Simulation summary

## noncentrosymmetric orthorhombic Pca2₁ polymorph of Hf₀.₅Zr₀.₅O₂, (111) film at -2% biaxial strain, one quasi-random Hf16Zr16O64 cell
DFT-LDA results
remark: not checked against measurements
calculated energy gap: 4.06 eV

## Mo(cyclo[CCHCHCHCHCH])(C6H6) adsorbed on Mo(110) precovered with 11.4 O per nm², 1.75 nm² cell
optB88-vdW//rev-vdW-DF2 results
remark: the same calculation in rev-vdW-DF2 missed its lab check on clean surfaces; the layer rearranges into a higher form than its reference, and a lower one may exist; the layer has a lower arrangement that the search missed; it binds differently on the clean surface
change in adsorbate binding energy from the clean surface (positive = weakened, negative = strengthened): 1.82 eV

## W(110) (clean surface), reaction HfCl4 → HfCl3* + Cl* at a full inhibitor layer of isopropanol (bound by iPrOH → C3H7O* + ½ H2; 4.0 per nm²), 1.48 nm² cell, gas at 10 Pa
transition-state theory on optB88-vdW//r2SCAN+rVV10 results
remark: not checked against measurements; from a constrained structure, not a true saddle; the inhibitors move aside, over an unknown barrier; the top may be a constrained point on the way into the layer; with estimated vibrations
kB T² d ln k/dT for the reaction from the adsorbed state at 250 °C: 1.04 eV
log10 of the surface reaction rate constant relative to the adsorbed state, k in s⁻¹, T = 250 °C: 2.1
log10 of the backward rate constant (s⁻¹) at 250 °C: 1.1
log10 of the forward rate per site in s⁻¹ at 250 °C, ignoring the reverse reaction: -6.6

## aqueous equilibrium [Hf(H2O)8]⁴⁺ + Cl⁻ ⇌ [HfCl(H2O)7]³⁺ + H2O
LC-ωPBE-D3(BJ)/SMD//B3LYP-D4 with no outer waters results
remark: the same calculation in ωB97M-V/SMD missed its lab check; the method's mean absolute error on like measurements is 8.8 log units
base-10 logarithm of the binding constant K at 25 °C: 8.6

## TaCl₂ on the Si-terminated (101̄2) surface of TaSi₂
rev-vdW-DF2 results
shortest Ta–Si bond length between adsorbate and surface: 2.56 Å
shortest tantalum-tantalum bond from adsorbate to surface: 3.03 Å
shortest Cl–Ta bond length between adsorbate and surface: 2.63 Å
maximum Ta–Cl bond distance in the adsorbate: 2.52 Å

## pristine (100) surface of TiN, MoF6 adsorbed on a full inhibitor layer of acetic acid (bound by AcOH → C2H3O2* + ½ H2; 5.6 per nm²), less one molecule per cell,, 1.78 nm² cell
transition-state theory on optB88-vdW//r2SCAN+rVV10 results
remark: not checked against measurements; with estimated vibrations
Arrhenius activation energy for molecular desorption (400 °C): 3.40 eV
log10 of the molecular desorption rate constant in s⁻¹ at 250 °C: -15.0
log10 of the molecular desorption rate constant in s⁻¹ at 400 °C: -7.7
log10 of the molecular desorption rate constant in s⁻¹ at 550 °C: -3.1

## first transition state in the aqueous cleavage of the Si-O bond of Si(OSiH3)(OH)2-OSiH3 (a cluster model of SiO2) by HO2⁻ (keeping its O-O bond), 3 further explicit waters, etchant at 1 mol/L, associative path; at this point: Si-O forms
B3LYP-D4/C-PCM results
Si–O distance to the leaving group: 1.650 Å
magnitude of the imaginary wavenumber: 123 1/cm
forming Si–O bond distance: 2.381 Å
angle θ between the incipient bond and the bond to the leaving group (LG): 80 deg

## EuGe2-type CaSi₂, r2SCAN structure
r2SCAN meta-GGA results
Fermi velocity averaged over the Fermi surface: 7.06 ×10⁵ m/s